DFT results

We ran r2SCAN on r2SCAN+rVV10 geometries on a surface Hf atom (bonded to 6 O, and to N of the adsorbate; 1.5 Å below the adsorbate-free surface's top heavy atom) beside intact adsorbed SiMe2(NMe2)2 on (-111)-oriented monoclinic HfO2 after surface hydroxylation (2.3 × 10¹⁴ terminal and 2.3 × 10¹⁴ bridging OH groups/cm²) (at a coverage of 0.76/nm²) and found that its ground-state QTAIM charge of Hf is 2.66 e and its net Bader charge of the core-ionized hafnium atom, core-hole charge included is 2.77 e.